compound; space group; case; method; remark; result
Co2Ni8Zn; #12; (100)-oriented surface, 12.2 Å film; HISS; doubtful: the cells may be in different spin or electronic states, so their differences needn't come from the stated change; work function 4.24 eV
Ba2CdPoO6; #225; substitutional P on the Po site (P_Po), 1 in 4; DFT (PBEsol); -; "net spin moment of the cell 1.074 μB; largest spin moment on one atom 0.157 μB"